Simulation summary

With PBEsol on HSE06 geometries, we obtain for Be on Ga's site next to Mn on Ga's site in wurtzite GaN (P63mc) (charge -1, spin 2, about Cs symmetry, nucleus: Ga with 4 N at 1.93 to 1.97 Å, 3.13 Å from the atom with the most spin, mean of 2 alike) (remark: the isotropic part lacks core polarization) a gallium-69 contact hyperfine constant of 20.4 MHz and a dipolar hyperfine coupling T(⁶⁹Ga) (A∥ = A_iso + 2T) of 1.16 MHz.
With ωB97M-V/SMD//B3LYP-D4, we obtain for the second transition state in the aqueous cleavage of the Si-Si bond of Si(OH)3-Si(SiH3)(GeH3)2 (a cluster model of SiGe) by water (3 further explicit waters, in pure water, associative path; at this point: Si-Si breaks and H transfer) a Si–Si(leaving group) Wiberg bond index of 0.42, a charge of the central Si in Knizia's intrinsic atomic orbital scheme of 1.77 e and an intrinsic atomic orbital (IAO) charge of the departing silicon of -0.40 e.
With rev-vdW-DF2, we obtain for solid Pr(diglyme)(hfac)3 (type: molecular crystal, space group: P21/c, Z (primitive): 4, model: ordered (actual crystal disordered)) an average Pr–O bond length of 2.519 Å, a shortest intermolecular d(F···H) of 2.42 Å, a shortest intermolecular d(O···H) of 2.51 Å and a shortest intermolecular d(F···F) of 2.79 Å.
With r²SCAN+rVV10, we obtain for the band of the W-O stretch of O bonded to C and two W (mixed with the skeletal bend at C bonded to O, Ru and three W; one mode per cell) at the reacting site after the step Ru(dmbd)(CO)3 → Ru(dmbd)(CO)2* + CO* (dmbd = 2,3-dimethylbutadiene) on bare tungsten (110) substrate (1.1 nm² surface cell) (remark: not checked against measurements; the product may have lower forms) an IR band intensity per simulation cell (electric field along the surface normal) of 0.0 km/mol.
With r²SCAN, we obtain for niobium at the coincidence-lattice interface between the (111) face of Cu and the (0001) face of Ru (one impurity atom per 0.72 nm², near-coincidence match of 13:12 surface cells, in-plane rotation 16.1°, misfit accommodated by straining the ruthenium -2.7% and -2.7%) (remark: not checked against measurements; an idealized interface, with no sites tried inside the Ru) an E_seg,min (from a bulk Cu substitutional site, negative if bound) of -1.38 eV.
With LDA on r²SCAN+rVV10 geometries, we obtain for an isolated slab with 6 metal-atom layers built from bulk P21/c ZrO2 in the (-111) orientation (with 2 H2O taken up on each face, doped with 1 Si for Zr per 44 Å² cell, dopants in the second cation layer) (remark: not checked against measurements; sensitive to the arrangement of H) a doping-induced change in the vacuum level difference (dopant-side surface minus opposite surface) of -0.56 eV.
Calculations on the reaction Al(CH3)2Cl* → Al(CH3)Cl* + CH3* on Al-terminated RuAl(100) precovered with 2.5 acac per nm² (1.61 nm² cell, acac: acetylacetonate) with harmonic transition-state theory on optB88-vdW//rev-vdW-DF2 (remark: the same calculation in rev-vdW-DF2 missed its lab check on clean surfaces' barriers; the saddle has no imaginary mode on a rigid slab; any barrier to entering the layer is left out; may be too fast, as any rise to the separated fragments isn't counted) yield a log10(reaction probability per collision from the gas) at 300 °C, site blocking by the layer ignored of -0.1.
Calculations on the reaction Rh(acac)(cod)* → Rh(acac)* + cod* on Rh(211) precovered with 11.2 B per nm² (1.78 nm² cell, acac: acetylacetonate, cod: 1,5-cyclooctadiene) with harmonic transition-state theory on optB88-vdW//rev-vdW-DF2 (remark: the same calculation in rev-vdW-DF2 missed its lab check on clean surfaces' barriers; the barrier may be far too high, as the path may not begin at the reactant's lowest pose; DFT didn't follow the whole path; may be too fast, as any rise to the separated fragments isn't counted) yield a log10 of the probability of reaction per surface impingement from the gas at 300 °C of 0.0.
Calculations on the reaction Ir(cyclo[CCH2CH2CHCHCH2CH2CH])(MeCp)* → Ir(MeCp)* + cyclo[CCH2CH2CHCHCH2CH2CH]* on Ir(100) with optB88-vdW//rev-vdW-DF2 (remark: this method puts whole depositions too far uphill; an adsorbate's ring lies on the surface, and has nearly left its metal) yield a ΔrE for separately adsorbed species of -0.34 eV.
With r²SCAN on HSE06 geometries, we obtain for a Mg-on-Si substitution next to an O-on-C substitution (Mg_Si–O_C) in 4H-CSi (P63mc) (4H polytype, charge -1, spin 1/2, on the hexagonal site of C and the quasi-cubic site of Si, about Cs symmetry, nucleus: Si with 4 C at 1.89 to 1.90 Å, 2.7 Å from the atom with the most spin) an atomic spin population (Voronoi partitioning) of 0.058 electrons.
Calculations on a Zn atom (bonded to 5 O; 3.17 Å from the defect) at interstitial H (charge -1; as H on metal; nearest metals In at 1.8 Å, Ga at 1.9 Å, Zn at 2.5 Å, Zn at 3.2 Å and In at 3.3 Å) in amorphous In-Ga-Zn-O (In:Ga:Zn = 2:1:3) with r²SCAN (remark: such values missed their lab check; a learned potential made the glass; usually not the lowest form at this charge; includes a lasting rearrangement of the glass) yield a ⁶⁷Zn quadrupolar coupling constant C_Q of -25.0 MHz and an asymmetry parameter of the nuclear quadrupole interaction of 0.66.
With r²SCAN, we obtain for an O atom (bonded to 1 In, 2 Ga and 1 Zn; 3.71 Å from the defect) at an O vacancy (charge 0; the missing O was bonded to 2 Ga and 1 Zn; nearest metals Ga at 1.6 Å, Zn at 1.7 Å, Ga at 2.2 Å, Ga at 2.6 Å and In at 3.3 Å) in amorphous In-Ga-Zn oxide (In:Ga:Zn = 1:4:1) (remark: not checked against measurements; a learned potential made the glass; with the core hole its sign may differ) an O 1s XPS binding energy shift (initial-state approximation) referenced to the mean of all O sites in the defect-free film of -0.06 eV and an initial-state contribution to the O 1s binding energy shift, referenced to the same atom with no defect present of -0.02 eV.
With r²SCAN, we obtain for a near-interface carbon interstitial in SiO2/4H-SiC(1-100) (0.9 Å into the 4H-SiC from interface 1, bonded to 3 C at charge +2, bonded to 3 C + 1 Si at charge -2) (remark: one site in one model; one charge is only metastable; includes a wider rearrangement of the stack; the defect moves or rebonds away from this site; the same calculation in HSE06 missed its lab check) a trap energy ET − EV for the -1/-2 transition, with EV of 4H-SiC of 3.02 eV.
Calculations on a Pt-on-Mg substitution (Pt_Mg) in ordered Mg0.125Zn0.875Se (F-43m) (ordered alloy) with HSE (remark: spin-orbit coupling matters here, and is left out; less sure for a partly filled d or f shell; the host's gap may be too narrow) yield a donor level (1+/0) above Ev of 0.71 eV, a donor ionization energy (1+/0) of 1.78 eV, an acceptor ionization energy (0/1-) of 1.73 eV and an acceptor level (0/1-) below Ec of 0.77 eV.
Calculations on Si diffusion along the coincidence interface of W(110) with N-terminated TiN(111) (matched at 14:13 surface cells, rotated by 0.8°, TiN strained by 0.8% and -2.2%) with r²SCAN (remark: this method missed its lab check; an idealized interface) yield a segregation energy from the W lattice interior, most stable bulk site as reference (negative = stable segregation) of -0.44 eV.
Calculations on N at an interstitial site (N_i) in RuTi (Pm-3m) (energetically preferred site, N with 2 Ru and 4 Ti neighbors) with r²SCAN yield a N vibrational energy ħω (lowest of three modes, frozen host lattice) of 46 meV, an energy quantum of the second-highest of the three localised nitrogen vibrations with the host held fixed of 46 meV and a highest vibrational mode energy ħω of N (host atoms fixed) of 109 meV.